First-principles data

*CH3C(O)N → *CH3CO + *N over Co(0001) | harmonic transition-state theory on rev-vdW-DF2 (remark: this method missed its lab check on barriers) | log₁₀ of the forward rate constant k_f (s⁻¹) at 200 °C: 4.4 | log₁₀ of the forward rate constant k_f (s⁻¹) at 300 °C: 5.7 | log₁₀ of the forward rate constant k_f (s⁻¹) at 400 °C: 6.7 | log₁₀(k_−1/s⁻¹), reverse step, per site with θ = 1 for each reacting adsorbate, T = 300 °C: 7.1
the reaction HI* → H* + I* on Al-terminated Al3Ta(110) | harmonic transition-state theory on RPBE//rev-vdW-DF2 (remark: no saddle, as the path falls straight to the products) | log₁₀ of the forward rate constant k_f (s⁻¹) at 200 °C: 12.9 | log₁₀ of the forward rate constant k_f (s⁻¹) at 300 °C: 12.9 | log₁₀ of the forward rate constant k_f (s⁻¹) at 400 °C: 12.9 | log₁₀(k_−1/s⁻¹), reverse step, per site with θ = 1 for each reacting adsorbate, T = 300 °C: 2.0 | base-10 logarithm of the reactive sticking coefficient at 300 °C: -2.0
H-terminated AlN(0001), reaction Ga(CH3)3(g) + H* → Ga(CH3)2* + CH4(g) (exchange with a surface group; the molecule's C atom bonds to the surface group's H atom, and the rest of the molecule stays on the surface) at a surface Al atom, three-quarters of the surface atoms H-terminated, A = 1.00 nm² per cell | rev-vdW-DF2//r2SCAN+rVV10 (remark: not checked against measurements; other bonds change too; the product isn't quite the equation's) | reaction energy from separated reactants to separated products: 0.01 eV | E(adsorbed products) − E(separated reactants), before desorption: -0.12 eV | energy of desorption of the gaseous product: 0.13 eV
the reaction OH* → H* + O* on Al/Ni-terminated NiAl(110) | r2SCAN+rVV10//rev-vdW-DF2 (remark: not checked against measurements) | ΔE of reaction with adsorbates at infinite separation: -0.48 eV
reaction Ru(Me-amd)2* → Ru(Me-amd)* + Me-amd* on Ru/Si-terminated CsCl-type RuSi(110), Me-amd: N,N'-dimethylacetamidinate | rev-vdW-DF2 (remark: the barrier may be far too high, as the path may not begin at the reactant's lowest pose) | Ru-N bond length in the transition state (breaking bond): 2.91 Å | modulus of the imaginary harmonic frequency of the transition structure on a rigid slab: 92 cm^-1 | net atomic Bader charges summed over the adsorbate in the transition state: -0.71 e | ZPE correction to E_a,fwd: -0.05 eV
initially bare HfO2(-111) (monoclinic phase) + 5.3 HF/nm² adsorbed, removal of one surface atom as H2O(g), cell area 1.31 nm² | r2SCAN+rVV10 (remark: not checked against measurements; a rebuilt layer, which a real surface needn't reach; an upper bound) | removal energy at the easiest site found, with any ligands taken from the surface: 1.42 eV
the gas-phase reaction HfCl3(acac) → HfCl3 + acac, acac: acetylacetonato | PBE0-D3(BJ) | min. d(Hf-O) to the dissociating ligand, reactant structure: 2.047 Å | r_max(Hf–O), leaving ligand, reactant: 2.115 Å | total Wiberg-Mayer bond order to the dissociating ligand: 1.14 | QTAIM charge of the leaving ligand in the reactant: -0.63 e | electronic dissociation energy with fragments kept at their geometries in the reactant: 643 kJ/mol
an O vacancy in a stack of amorphous SiO2 between W(110) electrodes with 1.8 more O per nm², 3.9 Å from the electrode's outer plane at interface 1, in the amorphous SiO2, at a site bonded to 2 Si, 8.8×10¹³ per cm² | LAK (remark: one site in one model) | defect-to-electrode electron transfer (Bader charge analysis): 0.00
O-centered Al₂O dangling bond near the monolayer MoS2–amorphous Al2O3 interface after H addition, 0.9 Å deep in a-Al2O3, measured from interface 2 | HSE06+D3(BJ) (remark: one site in one model) | net spin polarization N↑ − N↓ in charge state 0: 0.00 μ_B
dissociative electron ionisation of an isolated RhF4 molecule giving neutral RhF3, F⁺ and 2 outgoing electrons | r2SCAN-D4//ωB97X-D3(BJ) (remark: not checked against measurements) | 0 K thermochemical limit for the reaction: 20.86 eV
PtSi(011) (Si termination, axes b < a < c) with an OH adlayer, A = 1.58 nm² | rev-vdW-DF2 (remark: not checked against measurements) | average formation energy per adsorbate with respect to H2O and H2 gases, 0.6 adsorbates/nm²: -1.47 eV | average formation energy per adsorbate with respect to H2O and H2 gases, 5.1 adsorbates/nm²: -1.54 eV
β-Si3N4(0001) with surface group densities of 6.0 nm⁻² for OH and 6.0 nm⁻² for NH, etch step (*N)2SiF2 + HF(g) + NH3(g) → (*N)SiF3 + *NH + NH3(g) (HF breaking the Si-N back bond, with NH3 as the proton's relay; once the site has reacted with 1 HF; the site also has a dative bond to *NH2), in-plane cell area of 1.50 nm² | HSE06-D3(BJ)//r2SCAN+rVV10 (remark: not checked against measurements; other bonds change too; the surface is metastable, as it has a lower form) | net energy change from separated reactants to separated products at the best site located: -1.58 eV
diamond cubic Si, Cr_i–C_Si center, charge 0, spin 2, about Cs symmetry, nucleus: Si with 4 Si at 2.36 Å, 3.3 Å from the atom with the most spin | r2SCAN on HSE06 geometries | spin density integrated over the atom's Voronoi cell: 0.018 electrons
H/Ge(110) surface, H-covered everywhere but the reaction site, reaction SnH4(g) → SnH3* + H* (dissociative adsorption) at two bonded surface atoms (bare Ge and bare Ge), surface supercell of 1.36 nm² | transition-state theory on RPBE//r2SCAN+rVV10 (remark: r2SCAN+rVV10 missed its lab check on barriers) | log10 of the number of barrier crossings per second per free site from the gas at 1 Torr, 300 °C: -2.8 | log10 of the number of barrier crossings per second per free site from the gas at 1 Torr, 400 °C: -2.0 | log10 of the number of barrier crossings per second per free site from the gas at 1 Torr, 500 °C: -1.4
gas-phase dissociation GeF4(PH3)⁺ (in loosely held pieces) → GeF3(PH3)⁺ + F | ωB97M-V//ωB97X-D3(BJ) (remark: not checked against measurements) | dissociation energy D_0: 2.57 eV
gas-phase dissociative electron attachment e⁻ + SnHMe2 → SnHMe⁻ + CH3 | B2GP-PLYP-D3(BJ)//ωB97X-D3(BJ) (remark: not checked against measurements) | 0 K thermochemical limit for the reaction: 0.75 eV
gaseous HfF2(OH)2, name: difluorodihydroxohafnium | ωB97M-V//ωB97X-D3(BJ) (remark: not checked against measurements; the ion is at best metastable; a dipole-bound anion wouldn't show in this basis) | EA (adiabatic): -0.30 eV
InGaZnO4 (P2/m), Ga on Zn's site next to a vacancy of In, Ga and Zn ordered in rows, charge -2, on the In site with 6 O at 2.15 to 2.21 Å, atom: O with 1 Zn at 1.88 Å and 2 In at 2.06 Å, 2.4 Å from the defect | PBEsol ΔSCF on r2SCAN geometries (remark: such values missed their lab check) | O 1s binding energy shift with respect to the corresponding site in the pristine bulk: -1.51 eV | O 1s core-level shift with respect to the site-averaged pristine bulk value: -1.75 eV
organosilicate glass (SiCOH) with CH3/Si = 1/3 (Si30C10O55H30 model), reaction Si-CH3 + NH3 → Si-NH2 + CH4 of one molecule with one Si-CH3 bond, bond with min. E_TS among those tested | r2SCAN on r2SCAN+rVV10 geometries (remark: barely checked against measurements; the glass is a bond-switching model; probably about 0.2 eV too low, to judge by coupled cluster on molecules) | barrier height from the molecule's lowest-energy configuration adjacent to the bond: 1.87 eV
Ca and Ti co-doped wurtzite AlN (8.33% and 8.33% of cation sites, respectively), (0001) film, in-plane biaxial strain -2%, a single quasi-random Al40Ca4Ti4N48 configuration | r2SCAN+rVV10 | mean BEC of Al perpendicular to c: 2.58 e | mean BEC of Al along c: 2.71 e | mean BEC of Ca perpendicular to c: 2.21 e | mean BEC of Ca along c: 2.38 e | mean BEC of Ti perpendicular to c: 3.49 e | mean BEC of Ti along c: 3.85 e
clean (110) facet of W, reaction Hf(OiPr)4 → Hf(OiPr)3* + OiPr* (Hf(OiPr)4 = tetraisopropoxohafnium) at a full inhibitor layer of butanethiol (bound by BuSH → C4H9* + S* + ½ H2; 2.7 per nm²), supercell area of 1.48 nm² | r2SCAN+rVV10 (remark: not checked against measurements; an unconfirmed saddle; the inhibitors move aside, over an unknown barrier) | E_TS relative to the separated reactants: 0.20 eV | activation barrier from the adsorbed state: 1.19 eV | transition-state energy difference between the inhibited and uninhibited surfaces (inhibited − uninhibited, each at its best site): 3.68 eV
post-reactive complex for WOF4 + Al(CH3)3 → WO(CH3)F3 + Al(CH3)2F (ligand exchange, gas phase), singlet state | PBE0-D3(BJ)//ωB97X-D3(BJ) (ωB97X-V for some structures) (remark: not checked against measurements) | enthalpy relative to the separated reactants at 298 K: -175.3 kJ/mol
CoSi (P213), free-standing 0.88 nm thick (100) film, 16 atomic layers, both faces Co/Si-terminated and cut 0.87 Å above the next Co/Si layer | r²SCAN (remark: magnetic here, unlike the bulk, perhaps spuriously; functionals differ widely on its moments) | largest local magnetic moment on any atom: 1.01 μ_B | minimum local magnetic moment (negative if antiparallel to the largest): -0.67 μ_B | net total of the atom-resolved magnetic moments (16-atom cell): 0.92 μ_B
Au2Y (I4/mmm) | LAK (remark: not checked against measurements) | G/A (ballistic) across (001): 0.511 ×10¹⁵ S/m² | G/A (ballistic) across (100): 0.438 ×10¹⁵ S/m² | G/A (ballistic) across (110): 0.451 ×10¹⁵ S/m² | G/A (ballistic) across (101): 0.463 ×10¹⁵ S/m² | G/A (ballistic) across (111): 0.462 ×10¹⁵ S/m² | ⟨G/A⟩ in the ballistic limit, averaged over all plane normals: 0.480 ×10¹⁵ S/m²
(111) facet of SrF2, reaction Sr(py)* + 2 F* → Sr vacancy + SrF2(py)(g) (py = pyridine) at a top Sr atom (originally bonded to 7 F), cell area 1.29 nm² | HSE06-D3(BJ)//r2SCAN+rVV10 (remark: not checked against measurements) | energy to desorb the etch product: 6.38 eV
first transition state in the aqueous cleavage of the Ge-S bond of Ge(OH)3-SGeH3 (a cluster model of sulfur-passivated germanium) by water, 3 further explicit waters, in pure water, associative path; at this point: Ge-O forms and 2 H transfers | ωB97M-V/SMD//B3LYP-D4 | Wiberg bond index of the Ge–S bond to the leaving group: 0.82 | partial charge on the central Ge from IAO population analysis: 1.50 e | IAO charge on the leaving S: -0.51 e | WBI of the forming Ge–O bond: 0.51
free-standing TiO2 in the rutile structure (P42/mnm, (001) slab, thickness = 10 cation layers), clean surface | r2SCAN on r2SCAN+rVV10 geometries (remark: not checked against measurements; these methods wrongly put other TiO2 phases below rutile) | formation energy from the bulk rutile polymorph (P42/mnm): 376.3 meV per cation
MoP (P-6m2), unsupported (0001) film with a thickness of 3.02 nm, made, 19 atomic layers, symmetric P termination | RPBE on rescaled r2SCAN geometries (remark: not checked against measurements) | excess energy with respect to bulk at 0 K with black P as the reference for surplus atoms: 0.065 eV atom⁻¹ | 0 K surface excess energy per nominal area with a black phosphorus reservoir for off-stoichiometric atoms: 1.08 J/m²
an O vacancy near the interface of amorphous Al2O3 on amorphous SiO2, 4.7 Å into the amorphous SiO2 from interface 1, at a site bonded to 2 Si | HISS (remark: one site in one model; shallow levels aren't counted) | stable charge state at the a-Al2O3 VBM: 2 e | q at E_F = E_CBM of amorphous Al2O3: 0.00 e
amorphous indium-zinc oxide (2:1 In:Zn), O atom (bonded to 2 In and 1 Zn; 2.90 Å from the defect) at an O vacancy (charge 0; the missing O was bonded to 3 In and 1 Zn; nearest metals In at 1.7 Å, Zn at 1.8 Å, In at 2.2 Å, In at 3.0 Å and In at 3.3 Å) | LAK on r2SCAN geometries (remark: such values missed their lab check; a learned potential made the glass; it may ionize in a larger cell) | ¹⁷O quadrupole coupling constant (C_Q): 4.69 MHz
Al(CH3)Br* → AlBr* + CH3* on Al-terminated Al3Ti(110) | rev-vdW-DF2 (remark: this method puts whole depositions too far uphill) | ΔE of reaction with adsorbates at infinite separation: 0.51 eV
aqueous [Ge(C4H3O6)(OH)3]²⁻, trigonal bipyramidal, singlet, ligand bound by 1 alcohol O and 1 carboxyl O, protonated at alcohol O; ligand, in any protonation state: L-tartrate | ωB97M-V/SMD//B3LYP-D4 with no outer waters | intrinsic atomic orbital partial charge on germanium: 1.71 e | intrinsic atomic orbital charge on the L-tartrate ligand: -2.19 e | average IAO charge per hydroxide ligand: -0.51 e | IAO charge on the most positive H: 0.404 e